## BC18OF15 (P-1)
r²SCAN+rVV10 results
net magnetization: 0.0 μ_B/atom

## Fe2CoIr (Fm-3m)
DFT-r2SCAN results
net magnetization: 2.3 μ_B/atom

## Na2Pd6SiH (Fm-3m)
DFT-r2SCAN results
cell volume per atom: 15 Å3/atom

## Ac4Bi2MgO4 (I4/mmm)
DFT-r2SCAN results
net magnetization: 0.0 μ_B/atom

## CsNi8Cu12Te4 (P4/mmm)
r²SCAN+rVV10 results
cell volume per atom: 17 Å3/atom

## RbReO4 (Pbcn), (010) facet
r²SCAN+rVV10 results
E_ads of H2O (this calculation's functional): -0.49 eV

## ordered Hg0.5Zn0.5GeP2 (I-4)
DFT-HSE06 results
calculated smallest valence-to-conduction band separation at the same k-point: 1.77 eV

## Pr2IrCu (P2_1/m)
DFT-PBEsol results
cell volume per atom: 23 Å3/atom